DFT results

1. CdSnGeO₂Br₂ [Cm]: rVV10 volume per atom 22.3 Å³ per atom
2. ScPtPdIn [F4̄3m], biaxially strained by -2.4% in the (111) plane: LDA density of states within about 0.2 eV of the Fermi energy 0.473 states/eV per atom, mean magnitude of the group velocity on the Fermi surface 6.587 10⁵ m/s
3. Ga₃AlN₄ [I4̄2m], uniaxial strain ∥ [001]: -3%: GFN1-xTB (tight binding) lowest zone-centre optic mode frequency (negative when imaginary) 126.8 cm^-1
4. CaSnO3 [R-3], +2% biaxial strain in the (0001) plane: LDA calculated direct band gap 2.955 eV
5. AuInSe₂ [R3̄m]: PET-OMat-S (machine-learned potential) ΔHf -0.33 eV per atom
6. Ta₃MoZn₂C₂ [P3m1]: rev-vdW-DF2 calculated VBM–CBM gap 0.00 eV
7. SnTaAsO₆ [P312]: HSE06 average electron effective mass 0.77 m₀
8. MgZn3S2Se2 [Cmm2]: AK13 direction-averaged optical dielectric constant 4.698, orientationally averaged refractive index in the long-wavelength limit 2.167
9. Al₇P₄Sb₃ [R3m]: PBEsol ΔHf -0.30 eV per atom
10. Rb2HgZnF6 [Fm-3m]: PBEsol bulk modulus B0 68 GPa
11. Mg₂BeHgZn₂Te₆ [C2]: HSE12s calculated VBM–CBM gap 2.16 eV
12. Ga₂Al₂As₃Sb [C2]: SG4 ΔHf -0.23 eV per atom
13. MgCd₂Ir₂Ag [I4mm]: PBEsol volume per atom 16.4 Å³ per atom
14. Sr₂GeSe₃ [P3̄m1]: r2SCAN ΔHf -1.56 eV per atom
15. Mg₂La₂Pd [I4/mmm]: PBEsol (remark: without LO-TO splitting) highest-frequency Γ mode without LO–TO splitting 212 cm^-1
16. Rb₂HfFBr₅ [I4mm]: PBEsol ΔHf -2.04 eV per atom
17. PdNb₂Te₆ [C2/m]: r²SCAN+SOC density of states within about 0.2 eV of the Fermi energy 0.282 states/eV per atom
18. MgGa₂Se₂Te₂ [C2], under biaxial strain of +2% in the (100) plane, other dimensions fixed: r2SCAN (remark: without LO-TO splitting) highest-frequency Γ mode without LO–TO splitting 252 cm^-1
19. CsRb₂BiF₆ [R3]: HSE06 lowest zone-centre optic mode frequency (negative when imaginary) 58.54 cm^-1
20. manganous oxide [Cmc2₁], biaxially strained by -1% in the (001) plane: TASK net magnetization 0.00 μB/atom
21. Mg₃Cu₄Al [P4/mmm]: r2SCAN volume per atom 14.5 Å³ per atom
22. La4SeO [Cm]: LDA density of states within about 0.4 eV of the Fermi energy 1.090 states/eV per atom
23. Sn₂Ge₂SSe₃ [Pm], biaxially strained by +1% in the (001) plane: HSE06 calculated VBM–CBM gap 1.23 eV
24. InGaSb₂ [Cm]: PET-OMat-S+D3(BJ) (machine-learned potential) ΔHf -0.04 eV per atom